Simulation summary

| Crystal | Symmetry | Case | Theory | Result |
|---|---|---|---|---|
| trigonal SnTiS4 | P3m1 | - | PBE0 | computed largest energy gap near the Fermi level 1.851 eV; computed E_gap (HOMO-LUMO) 1.851 eV |
| monoclinic SnGe2Te3 | Cm | (010) slab, 8.6 Å thick | PET-OMat-S (machine-learned potential) | specific surface energy 0.20 J/m2 |